DFT results

r²SCAN on HSE06 geometries gives Ni on Al's site in alpha-Al2O3 in R-3c (charge -2, spin 1/2, about C1 symmetry, nucleus: Ni with 4 O at 1.97 to 2.24 Å, part of the defect and with the most spin) (remark: transition-metal guests' couplings missed their lab check; much of the isotropic part may be the PAW potential's error; the orbital term is left out, and may be large) an isotropic ⁶¹Ni hyperfine coupling a of 69.4 MHz.
DFT-HSE06 predicts that Ni on the B site (Ni_B) in c-BN (charge -1, spin 1, about Cs symmetry, nucleus: Ni with 4 N at 1.81 to 1.82 Å, part of the defect and with the most spin) (remark: transition-metal guests' couplings missed their lab check; much of the isotropic part may be the PAW potential's error; the orbital term is left out, and may be large) has an isotropic ⁶¹Ni hyperfine coupling a of 41.9 MHz.